When PdSnS in P2_13, cubic is calculated with r2SCAN, the constant-volume specific heat (Cv, 298 K) is 0.271 J/g·K.

When CaYCuTeS2 in Cmcm, orthorhombic is calculated with r2SCAN, the constant-volume specific heat (Cv, 298 K) is 0.367 J/g·K.

When Cs3BP2 in C2/c, monoclinic is calculated with r2SCAN+rVV10, the constant-volume specific heat (Cv, 298 K) is 0.284 J/g·K.

We ran r2SCAN+rVV10 on BaGaSb in P3m1 and found that its constant-volume specific heat (Cv, 298 K) is 0.222 J/g·K.